Simulation summary

| Compound | Space group | System | Theory | Remark | Ionization potential [eV] |
|---|---|---|---|---|---|
| LaCN2F | Cmcm | (100) surface, 7.7 Å film | HSE06 | - | 5.88 |
| CdPbO3 (10-11) | R-3, #148 | film 9.3 angstroms in thickness | mBEEF | - | 6.78 |
| strontium peroxide (SrO2) | Immm, #71 | (100)-oriented surface, film 6.3 angstroms in thickness | optB88-vdW | - | 3.15 |
| MoReS4 | Pm, #6 | free-standing 2D crystal, 2-layer | rev-vdW-DF2 | - | 4.61 |
| SrTcO3 (110) | C2/m, #12 | film 10.4 angstroms in thickness | vdW-DF3-opt1 | - | 3.83 |
| WMoTe4 | Cmm2 | sheet, 3 layers | LDA | - | 5.09 |
| germanium oxide (GeO2) | Pna21, #33 | (100)-oriented surface, film 5.2 angstroms in thickness | HSE06 | - | 9.41 |
| In2AlNAs2 (11-20) | P3m1, #156 | film 7.9 angstroms in thickness | SG4 | - | 4.95 |
| laurionite-type HPbOI (010) | - | film 4.2 angstroms in thickness | sX-LDA | - | 5.92 |
| In4Ga2Te3Se3 | Cm, #8 | free-standing 2D crystal, 2-layer | HISS | doubtful | 5.70 |
| inverse trirutile Cr2WO6 (100) | P42/mnm, #136 | film 6.8 angstroms in thickness | r²SCAN | not the ground state | 5.96 |
| Sr2MnO3Cl (100) | P4/nmm, #129 | film 5.8 angstroms in thickness | r²SCAN | - | 3.41 |